DFT results

## amorphous HfO$_2$ surface with an OH density of 6.7 nm⁻², reaction O-H* + HfCp(OMe)3 → O-Hf(C5H5)(OMe)2* + MeOH (HfCp(OMe)3 = (cyclopentadienyl)trimethoxohafnium) at a full inhibitor layer of aniline (bound by aniline + OH* → C6H6N* + H2O; 4.2 per nm²), less one molecule per cell,, 1.19 nm² cell, gas at 10 Pa
transition-state theory on r²SCAN+rVV10 results
remark: not checked against measurements; one patch of a glass that a learned potential made; with estimated vibrations
−k$_B$ d ln k$_{des}$/d(1/T) of the gaseous product at 250 °C: 0.57 eV
log10 A (s⁻¹) for desorption of the gaseous product at 250 °C: 17.0
log10 of the rate coefficient for desorption of the gaseous product in s⁻¹ at 250 °C: 11.5

## methylated amorphous SiO2 (a model of SiOCH), with 2.8 Si-CH3 and 1.4 OH per nm², reaction [C2H3O2]* + Ru(acac)2(CO)2 → [C2H3O2]Ru(acac)2(CO)* + CO (Ru(acac)2(CO)2 = bis(acetylacetonato)dicarbonylruthenium) at a full inhibitor layer of acetic acid (bound by AcOH + OH* → C2H3O2* + H2O; 0.7 per nm²), 1.45 nm² cell
r²SCAN+rVV10 results
remark: not checked against measurements; crowded by its periodic images; one patch of a glass that a learned potential made; the slab may have a lower form
reaction barrier from the adsorbed state: 2.91 eV

## bare W(110) slab, reaction [C4H9S]* + WF6 → F* + [C4H9S]WF5* at a full inhibitor layer of butanethiol (bound by BuSH → C4H9S* + ½ H2; 6.1 per nm²), 1.48 nm² cell, gas at 10 Pa
transition-state theory on optB88-vdW//r²SCAN+rVV10 results
remark: not checked against measurements; a higher saddle may lie on the way; an inhibitor lifts off the surface, over an unknown barrier; from a constrained structure, not a true saddle; includes a rearrangement of the surface; the adsorbed precursor is ionized, so this holds only at about one per cell; the product can fall back, so it assumes a further step that takes 1 s; the top may be a constrained point on the way into the layer; with estimated vibrations
log10 of the net rate per site in s⁻¹ at 250 °C, for this reaction in the absence of competing ones: -14.6
log10 of the net rate per site in s⁻¹ at 400 °C, for this reaction in the absence of competing ones: -14.5
log10 of the net rate per site in s⁻¹ at 550 °C, for this reaction in the absence of competing ones: -14.4

## bare Cu(111) slab, reaction Ru(tmm)(CO)3 → Ru(tmm)(CO)2* + CO* (Ru(tmm)(CO)3 = tricarbonyl(trimethylenemethane)ruthenium) at a full inhibitor layer of 1-octanethiol (bound by OctSH → C8H17S* + ½ H2; 6.1 per nm²), 1.48 nm² cell, gas at 10 Pa
transition-state theory on r²SCAN+rVV10 results
remark: not checked against measurements; a surface atom is drawn up, over an unknown barrier; an inhibitor lifts off the surface, over an unknown barrier; from a constrained structure, not a true saddle; includes a rearrangement of the surface; the inhibitors move aside, over an unknown barrier; with estimated vibrations
lg(A/s⁻¹) for the forward reaction of the adsorbed reactant, T = 250 °C: 12.6
log10 of the forward rate constant from the adsorbed state (s⁻¹) at 250 °C: -41.3
log10 of the reaction probability per surface collision at 250 °C: -57.0

## pristine TiN(100), reaction [CHO2]* + Mo(CO)6 → [CHO2]Mo(CO)5* + CO at a full inhibitor layer of HCOOH (bound by HCOOH → CHO2* + ½ H2; 5.6 per nm²), less one molecule per cell,, 1.78 nm² cell
r²SCAN+rVV10 results
remark: not checked against measurements
energy of the adsorbed products relative to the separated reactants: 0.22 eV
net reaction energy with reactants and products at infinite separation: 0.49 eV

## bare Ru(0001) slab, reaction HfCp2Me2 → C12H15Hf* + H* (by C-H scission; HfCp2Me2 = bis(cyclopentadienyl)dimethylhafnium) at a full inhibitor layer of 3-hexyne (bound by hexyne → C6H9* + ½ H2; 3.2 per nm²), 1.57 nm² cell, gas at 10 Pa
transition-state theory on rev-vdW-DF2//r²SCAN+rVV10 results
remark: not checked against measurements; the inhibitors move aside, over an unknown barrier; with estimated vibrations
Arrhenius activation energy for reaction from the adsorbed state (250 °C): 2.60 eV
log10 of the forward rate constant from the adsorbed state (s⁻¹) at 250 °C: -14.5
log10 of the backward rate constant (s⁻¹) at 250 °C: 3.5
log10 of the reaction probability per surface collision at 250 °C: -27.8